First-principles data

Within r2SCAN+U, MgFeP2O7 (P-1) is found to have a vibrational free energy (50 K) of 93 meV/atom, a vibrational free energy (100 K) of 92 meV/atom, a vibrational free energy (200 K) of 85 meV/atom, a vibrational free energy (298 K) of 72 meV/atom, a vibrational free energy (600 K) of 1 meV/atom and a vibrational free energy (1000 K) of -145 meV/atom. Within r2SCAN+rVV10, CsDyZnSe3 (Cmcm) (at 600 K) is found to have a median speed (heat carriers along the best direction) of 1.3 km/s and a median lifetime (heat carriers along the best direction) of 4.3 ps. Ca4BiSbO (I4mm) was studied in r2SCAN+rVV10, where its mean on site force constant (Ca) equals 82 N/m, its mean on site force constant (Bi) equals 80 N/m, its mean on site force constant (Sb) equals 86 N/m and its mean on site force constant (O) equals 99 N/m. Ag2MgF8 (P21/c) was studied in r2SCAN meta-GGA, where its highest mode slope equals 4.3 cm-1/GPa, its highest mode Gruneisen parameter equals 0.21, its least Gruneisen parameter of modes from 50 cm-1 equals -0.4 and its bulk modulus equals 31 GPa.